Computed values

crystal  space group  system  method  remark  result
ordered Cd₀.₅Zn₀.₅Te  R3m, No. 160  under biaxial strain of -2.25% in the (0001) plane  AM05  -  strain-induced change in total energy 9.783 meV/atom; half-trace of the in-plane stress tensor (compression negative) -1.940 GPa
Zr2Rh2BiSb  R3m  +1.5% uniaxial strain along [0001]  MACE-MPA-0 (machine-learned potential)  -  strain-induced change in total energy 2.536 meV/atom; axial stress under uniaxial loading (tensile positive) 2.505 GPa
HfTiCN  Pm, No. 6  uniaxially strained by +1.6% along [001]  MACE-MPA-0 (machine-learned potential)  -  strain-induced change in total energy 3.814 meV/atom; axial stress under uniaxial loading (tensile positive) 6.798 GPa
rutile HfO₂  P4₂/mnm, No. 136  uniaxially strained by +1.2% along [100]  PBE  -  strain-induced change in total energy 0.725 meV/atom; axial stress under uniaxial loading (tensile positive) 1.572 GPa
Sn₄C₃Ge  R3m, No. 160  under biaxial strain of +1.6% in the (0001) plane  LDA  doubtful  strain-induced change in total energy 5.004 meV/atom
wurtzite GaN  P63mc  -1.5% biaxial strain in the (11-20) plane  Tersoff (force field)  -  strain-induced change in total energy 6.037 meV/atom; half-trace of the in-plane stress tensor (compression negative) -5.727 GPa
wurtzite AlSb  P63mc  +2.25% biaxial strain in the (0001) plane  CHGNet 0.3.0+D3(BJ) (machine-learned potential)  -  strain-induced change in total energy 5.019 meV/atom; half-trace of the in-plane stress tensor (compression negative) 1.187 GPa
CaMg2Bi2  P-3m1  -1% uniaxial strain along [1-100]  PBEsol  -  strain-induced change in total energy 0.587 meV/atom; axial stress under uniaxial loading (tensile positive) -0.587 GPa
ZnCd5Te6  P31m  +2% biaxial strain in the (0001) plane, other dimensions held  Stillinger-Weber (force field)  -  strain-induced change in total energy 8.431 meV/atom; half-trace of the in-plane stress tensor (compression negative) 1.995 GPa
cubic LaTiO3  Pm-3m  +2.4% biaxial strain in the (001) plane  PET-MAD-S 1.6 (machine-learned potential)  -  strain-induced change in total energy 14.00 meV/atom; half-trace of the in-plane stress tensor (compression negative) 7.451 GPa
W3MoO12  P4/mmm  +2.4% biaxial strain in the (110) plane  SevenNet-0 (machine-learned potential)  -  strain-induced change in total energy 19.30 meV/atom; half-trace of the in-plane stress tensor (compression negative) 8.709 GPa
Sb₂Se₂Te  R-3m, No. 166  under biaxial strain of -2% in the (0001) plane  r²SCAN+rVV10  -  strain-induced change in total energy 6.715 meV/atom; half-trace of the in-plane stress tensor (compression negative) -1.883 GPa
zincblende AlP  -  -4.5% [110] uniaxial strain, lateral dimensions fixed  PBEsol  -  strain-induced change in total energy 21.55 meV/atom; axial stress under uniaxial loading (tensile positive) -7.708 GPa
AlAgTe₂  Pm, No. 6  uniaxially strained by -1.5% along [100]  PET-OMat-S (machine-learned potential)  -  strain-induced change in total energy 0.429 meV/atom; axial stress under uniaxial loading (tensile positive) -0.309 GPa
SnGeBi₄Te₈  -  two-dimensional (2D) nanosheet, uniaxial ΔL/L0 = +3% along the in-plane direction orthogonal to a shortest lattice vector  PET-MAD-S 1.6 (machine-learned potential)  -  strain-induced change in total energy 4.093 meV/atom; uniaxial membrane stress (negative in compression) 1.764 N/m
ZnSr₂N₂  I4/mmm, No. 139  under biaxial strain of +2% in the (100) plane  PET-OMAD-S+D3(BJ) (machine-learned potential)  -  strain-induced change in total energy 6.722 meV/atom; half-trace of the in-plane stress tensor (compression negative) 3.006 GPa
MgI₂  R-3m, No. 166  (0001) plane strained biaxially by +3%, remaining dimensions unchanged  PBE+D3(BJ)  -  strain-induced change in total energy 10.57 meV/atom; half-trace of the in-plane stress tensor (compression negative) 1.629 GPa
AgCuCl2  P3m1  -2.4% biaxial strain in the (0001) plane  GFN1-xTB (tight binding)  -  strain-induced change in total energy 3.885 meV/atom; half-trace of the in-plane stress tensor (compression negative) -1.065 GPa
K2NiF4-type SnBa₂O₄  -  under biaxial strain of -1.2% in the (001) plane  rigid-ion Morse (force field)  -  strain-induced change in total energy 3.312 meV/atom; half-trace of the in-plane stress tensor (compression negative) -2.783 GPa
TiWO₄  Pmn2₁, No. 31  under biaxial strain of +1% in the (001) plane  PET-OMAD-S (machine-learned potential)  -  strain-induced change in total energy 1.919 meV/atom; half-trace of the in-plane stress tensor (compression negative) 2.921 GPa
W2MoSi6  C222  -0.75% biaxial strain in the (001) plane  MACE-MPA-0 (machine-learned potential)  -  strain-induced change in total energy 2.598 meV/atom; half-trace of the in-plane stress tensor (compression negative) -4.203 GPa
S  P3₁21, No. 152  (0001) plane strained biaxially by +2.25%, remaining dimensions unchanged  PET-OMAD-S+D3(BJ) (machine-learned potential)  doubtful: it relaxed to a cell whose proportions differ from the given one's by over 8%  strain-induced change in total energy 2.016 meV/atom; half-trace of the in-plane stress tensor (compression negative) 0.520 GPa
Bi₂Sb₄SeTe₈  Cm, No. 8  under biaxial strain of +3% in the (100) plane  r²SCAN+D3(BJ)  -  strain-induced change in total energy 7.621 meV/atom; half-trace of the in-plane stress tensor (compression negative) 1.152 GPa
AlGa₃P₂As₂  Cm, No. 8  uniaxially strained by -1.5% along [001]  PBE  -  strain-induced change in total energy 1.826 meV/atom; axial stress under uniaxial loading (tensile positive) -1.754 GPa